First-principles data

- zinc-blende CdTe [F-43m], Re on Cd's site, charge +1, atom: Te with 1 Re at 2.60 Å and 3 Cd at 2.93 Å, 2.6 Å from the defect: HSE06 ΔSCF on r2SCAN geometries (remark: such values missed their lab check, which had only other elements) core-level Te 3d binding-energy shift (relative to the perfect crystal) 0.59 eV